SrPbO<sub>2</sub> (P-3m1) by DFT-PBEsol => directional harmonic mean hole mass ⟨1/m<sub>h</sub>*⟩⁻¹ 0.727 m_0, G<sub>Hill</sub> 27.27 GPa, E<sub>Hill</sub> 74.52 GPa, C<sub>11</sub> 119.8 GPa, C<sub>12</sub> 90.95 GPa
C8H5FN2O6 (P-1) by r2SCAN+D3(BJ) (remark: doubtful) => directional harmonic mean hole mass ⟨1/m<sub>h</sub>*⟩⁻¹ 7.887 m_0
Cs<sub>3</sub>Au<sub>2</sub>Cl<sub>3</sub>IBr (I-4m2) by r2SCAN+D4 (remark: doubtful: it includes the strain energy of another functional's geometry) => ΔE<sub>f</sub> -1.31 eV/atom
CdI2-type silicon(IV) sulfide by RPA@r2SCAN => ΔE<sub>f</sub> -0.79 eV/atom [experiment: SiS2 (Ibam): formation enthalpy -250.6 kJ/mol (298 K)]
CdSbO<sub>2</sub>F (P2<sub>1</sub>/m), -1% uniaxial strain along [010] by r2SCAN+D3(BJ) => volume per atom 15.4 Å³ per atom
EuCu<sub>4</sub>Sn<sub>2</sub> (I4/mcm) by DFT-r2SCAN => B<sub>0</sub> 90 GPa
TiNb<sub>2</sub>MoS<sub>8</sub> (Imm2), at 1.5 GPa by rev-vdW-DF2 => electronic density of states near the Fermi level (within about 0.4 eV) 0.646 states/eV per atom
Mg<sub>6</sub>Si<sub>2</sub>NF (Fm-3m), -0.8% biaxial strain in the (111) plane by B3LYP => volume per atom 15.5 Å³ per atom